Compound	Case	Method	Remark	Result
amorphous SiO2 surface with an OH density of 4.1 nm⁻²	etch step (*O)SiF3 + HF(g) + NH3(g) → *OH + NH3(g) + SiF4(g) (HF breaking the last Si-O back bond, with NH3 as the proton's relay; once the site has reacted with 2 HF), initial bond lengths at one Si site: Si–F 1.57, 1.57, 1.57 Å, Si–O 1.59 Å, cell area 1.45 nm²	ωB97M-V//r2SCAN+rVV10 with a CCSD(T) cluster correction	not checked against measurements; a structure isn't fully relaxed; one patch of a glass that a learned potential made; one site of one small amorphous model; the surface is metastable, as it has a lower form	reaction energy from the separated reactants to the separated products 0.01 eV; energy of the adsorbed product state with respect to the separated reactants -0.90 eV
CC(O)CC(CF3)O on the θ-CuAl2(101) surface terminated by Al and Cu	-	rev-vdW-DF2	this method missed its lab check	formation energy (gas-phase reference states: CH4, H2O, HF, H2) 7.90 eV
interstitial H near the interface of amorphous HfO2 on amorphous Al2O3	5.8 Å into the amorphous HfO2 from interface 1, bonded to 1 O at charge +1, bonded to 3 Hf at charge -1, Fermi level at the VBM of amorphous HfO2, against H2 molecules	DFT-r2SCAN	one site in one model; the H stays a proton, with its electrons on the stack's own atoms; not checked against measurements	E^f (q = 0) 1.43 eV
product complex (PC) for the ligand exchange InCl3(g) + SiH2I2(g) → InCl2I(g) + SiH2ClI(g)	multiplicity = 1	ωB97X-D3(BJ)	-	S_rel (298 K, 1 bar, separated reactants as zero) -155.4 J/(mol K); length of the additional In-I bond between the two reactants 2.92 Å; In-I MBO (additional reactant–reactant bond) 0.39; net charge of the first reactant fragment from Hirshfeld population analysis -0.18 e